Crystal	System	Functional	Remark	Result
substitutional zinc (Zn_Al) near the interface in an amorphous Al2O3-on-InGaZnO4 stack, both layers amorphous	interface 1, depth 0.9 Å into a-Al2O3, 4 oxygen neighbors	HSE06	one site in one model; includes a wider rearrangement of the stack; involves a charge at which the stack's own anions bond to each other; not converged with the cell's size; this method missed its lab check	Hubbard U of the defect level, U_eff, with q = 0 as the middle charge state -0.39 eV
vacancy on the Si site near the SiO2-on-4H-SiC(11-20) interface	3-C, 1-O bonded site in 4H-SiC, 0.7 Å from interface 1	r2SCAN	one site in one model; the defect moves or rebonds away from this site; includes a wider rearrangement of the stack; its rebonding leaves an atom further out short of a bond; the same calculation in HSE06 missed its lab check	Hubbard U of the defect level, U_eff, with q = 0 as the middle charge state -0.02 eV; Hubbard U of the defect level, U_eff, with q = -1 as the middle charge state 0.20 eV; Hubbard U of the defect level, U_eff, with q = -2 as the middle charge state 0.14 eV
vacancy on the Si site near the Al2O3-on-4H-SiC(0001) interface	in 4H-SiC, 4.0 Å from C-face Al2O3/4H-SiC(000-1) interface 2, site coordinated by 4 C	TASK	one site in one model; the defect moves or rebonds away from this site; includes a wider rearrangement of the stack; involves a charge that breaks a bond of the interface's own; a broken-symmetry spin state; the same calculation in HSE06 missed its lab check	Hubbard U of the defect level, U_eff, with q = 0 as the middle charge state 0.33 eV
near-interfacial silicon vacancy in a SiO2/Si0.75Ge0.25 heterostructure ((110) orientation, Si0.75Ge0.25 strained in plane to match silicon)	6.7 Å from interface 1 on the Si0.75Ge0.25 side, at a site with 2 Ge and 2 Si nearest neighbours	r2SCAN	one site in one model; the same calculation in HSE06 missed its lab check	Hubbard U of the defect level, U_eff, with q = +1 as the middle charge state 0.10 eV; Hubbard U of the defect level, U_eff, with q = 0 as the middle charge state 0.68 eV; Hubbard U of the defect level, U_eff, with q = -1 as the middle charge state 0.31 eV; Hubbard U of the defect level, U_eff, with q = -2 as the middle charge state 0.40 eV; Hubbard U of the defect level, U_eff, with q = -3 as the middle charge state 0.23 eV
substitutional indium (In_Hf) near the interface in an amorphous HfO2-on-InGa3Zn2O8 stack, both layers amorphous	interface 2, depth 2.2 Å into a-HfO2, 6 oxygen neighbors	TASK	one site in one model; involves a charge at which the stack's own anions bond to each other; the same calculation in HSE06 missed its lab check	Hubbard U of the defect level, U_eff, with q = 0 as the middle charge state -0.25 eV
near-interface V_Ga for SiO2 on polar-face Al0.25Ga0.75N	interface 2: N-polar Al0.25Ga0.75N(000-1) against SiO2, site 3.9 Å into Al0.25Ga0.75N with 4 N neighbours	r2SCAN	one site in one model; a broken-symmetry spin state; the same calculation in HSE06 missed its lab check	Hubbard U of the defect level, U_eff, with q = 0 as the middle charge state 0.75 eV
interstitial O in amorphous In-Ga-Zn oxide (In:Ga:Zn = 3:1:2)	at a site where it rests at charge 0 as a peroxide ion, with O bonded to Zn at 1.99 Å, In at 2.29 Å, In at 2.36 Å, and O bonded to In at 2.15 Å, In at 2.48 Å	HISS	a learned potential made the glass; not checked against measurements, and a related check on crystals missed; a single hole may be bound too weakly; one site in one model	effective electron–electron correlation energy U -0.80 eV
interstitial O near the interface of orthorhombic Hf0.5Zr0.5O2(100) on amorphous SiO2	1.6 Å into the orthorhombic Hf0.5Zr0.5O2 from interface 2, bonded to 2 Hf + 1 O + 1 Zr at charge +2, bonded to 1 Hf + 2 Zr at charge -2	HISS	one site in one model; its depth differs with its charge; the same calculation in HSE06 missed its lab check	Hubbard U of the defect level, U_eff, with q = +1 as the middle charge state 0.30 eV
O_i near the m-HfO2(001)/a-SiO2 interface	5.1 Å into the monoclinic HfO2 from interface 2, bonded to 3 Hf + 1 O at charge +2, bonded to 3 Hf at charge -2	r2SCAN	one site in one model; the defect moves or rebonds away from this site; the same calculation in HSE06 missed its lab check	Hubbard U of the defect level, U_eff, with q = 0 as the middle charge state 0.93 eV; Hubbard U of the defect level, U_eff, with q = -1 as the middle charge state -0.22 eV
near-interface arsenic vacancy in the HfO2/In-terminated InAs(001) stack	interface 1, upper (001) surface of InAs, cation-terminated, adjoining HfO2: site 5.0 Å within InAs, bonded to 4 In	HSE06	one site in one model; this method missed its lab check	Hubbard U of the defect level, U_eff, with q = +2 as the middle charge state -0.62 eV; Hubbard U of the defect level, U_eff, with q = +1 as the middle charge state 1.09 eV; Hubbard U of the defect level, U_eff, with q = 0 as the middle charge state -0.30 eV; Hubbard U of the defect level, U_eff, with q = -1 as the middle charge state 0.59 eV
a Ga vacancy near the interface of SiO2 on GaN(1-100)	6.2 Å into the GaN from interface 2, at a site bonded to 4 N	TASK	one site in one model; a broken-symmetry spin state; the same calculation in HSE06 missed its lab check	Hubbard U of the defect level, U_eff, with q = 0 as the middle charge state 0.84 eV
interstitial O near the interface of SiO2 on Si(001) subjected to 1.5% biaxial tensile strain	5.1 Å from interface 2 on the a-SiO2 side, q = 0: 1 O + 1 Si neighbours, q = -2: 2 Si neighbours	TASK	one site in one model; the defect moves or rebonds away from this site; not converged with the cell's size; its depth differs with its charge; the same calculation in HSE06 missed its lab check	Hubbard U of the defect level, U_eff, with q = -1 as the middle charge state 0.31 eV
oxygen vacancy close to the interface between amorphous SiO2 and (-201) β-Ga2O3	3.8 Å into β-Ga2O3 from interface 2, site bonded to 3 Ga	r2SCAN	one site in one model; the same calculation in HSE06 missed its lab check	Hubbard U of the defect level, U_eff, with q = +1 as the middle charge state -0.61 eV
N on O's site near the interface of SiO2 on Si3N4	5.2 Å into the amorphous SiO2 from interface 2, at a site bonded to 2 Si	r2SCAN	one site in one model; not converged with the cell's size; the same calculation in HSE06 missed its lab check	Hubbard U of the defect level, U_eff, with q = 0 as the middle charge state 2.03 eV
O interstitial near the amorphous La2O3/amorphous SiO2 interface	in a-La2O3, 4.4 Å from interface 1, bonded to 2 La + 1 Si for q = +2 and 2 La + 1 Si for q = -2	HISS	one site in one model; includes a wider rearrangement of the stack; the defect moves or rebonds away from this site; its depth differs with its charge; the same calculation in HSE06 missed its lab check	Hubbard U of the defect level, U_eff, with q = -1 as the middle charge state -1.48 eV
Ga_Si near the Si3N4/GaN polar-face interfaces	1.7 Å into amorphous Si3N4 from interface 1 (Ga face, (0001), of GaN), site bonded to 4 N	r2SCAN	one site in one model; involves a charge at which the stack's own anions bond to each other; the same calculation in HSE06 missed its lab check	Hubbard U of the defect level, U_eff, with q = 0 as the middle charge state 0.68 eV
an O vacancy near the interface of HfO2 on GaN(0001)	3.7 Å into the amorphous HfO2 from interface 1, the Ga face, (0001), of GaN against HfO2, at a site bonded to 3 Hf	r2SCAN	one site in one model; includes a wider rearrangement of the stack; not converged with the cell's size; a lower structure may be missing; the same calculation in HSE06 missed its lab check	Hubbard U of the defect level, U_eff, with q = +1 as the middle charge state -0.61 eV
near-interface interstitial H atom in the Al2SiO5-on-GaN(0001) stack	a-Al2SiO5 on Ga-face GaN(0001), interface 1, 5.0 Å into the a-Al2SiO5, 1 O neighbours for q = +1, 1 Si for q = -1	HSE06	one site in one model; the H stays a proton, with its electrons on the stack's own atoms; this method missed its lab check	Hubbard U of the defect level, U_eff, with q = 0 as the middle charge state -4.22 eV
a Si vacancy near the interface of Si3N4 on Si(111)	4.6 Å into the Si from interface 1, at a site bonded to 4 Si	HISS	one site in one model; a nearby site is lower; a lower state of another sort isn't counted; the same calculation in HSE06 missed its lab check	Hubbard U of the defect level, U_eff, with q = +1 as the middle charge state 0.53 eV; Hubbard U of the defect level, U_eff, with q = 0 as the middle charge state 0.65 eV
vacancy on the Ga site near the interface of Al2O3 and As-terminated In0.5Ga0.5As (001)	5.4 Å from interface 2 on the In0.5Ga0.5As side, lower As-terminated In0.5Ga0.5As (001) abutting Al2O3, 4×As coordination	r2SCAN	one site in one model; the defect moves or rebonds away from this site; includes a wider rearrangement of the stack; not converged with the cell's size; the same calculation in HSE06 missed its lab check	Hubbard U of the defect level, U_eff, with q = 0 as the middle charge state -0.30 eV
O interstitial near the amorphous Al2O3/amorphous SiO2 interface	3.4 Å from interface 1 on the a-Al2O3 side, q = +1: 1 O + 1 Si neighbours, q = -2: 2 Si neighbours	HISS	one site in one model; includes a wider rearrangement of the stack; the defect moves or rebonds away from this site; not converged with the cell's size; an unsure charge correction; its depth differs with its charge; the same calculation in HSE06 missed its lab check	Hubbard U of the defect level, U_eff, with q = -1 as the middle charge state -2.67 eV
near-interface hydrogen interstitial in a-SiO2/ML-MoS2	host a-SiO2, depth from interface 2: 7.7 Å, bonded neighbors: 1 O at q = +1, 1 Si at q = -1	TASK	one site in one model; the same calculation in HSE06 missed its lab check	Hubbard U of the defect level, U_eff, with q = 0 as the middle charge state -1.06 eV
interstitial Si near the interface of Si4O5N2 on Si(001)	on the amorphous Si4O5N2 side of interface 1 at 0.3 Å, 1 N + 3 Si neighbours in the +2 state and 1 O + 2 Si in the -2 state	HSE06	one site in one model; includes a wider rearrangement of the stack; the defect moves or rebonds away from this site; not converged with the cell's size; a charge may be bound only by the small cell; this method missed its lab check	Hubbard U of the defect level, U_eff, with q = 0 as the middle charge state 3.75 eV
interstitial H near the orthorhombic Hf0.5Zr0.5O2(100)/amorphous Al2O3 interface	host a-Al2O3, depth from interface 2: 2.1 Å, bonded neighbors: 1 O at q = +1, 1 Al at q = -1	TASK	one site in one model; the same calculation in HSE06 missed its lab check	Hubbard U of the defect level, U_eff, with q = 0 as the middle charge state -4.05 eV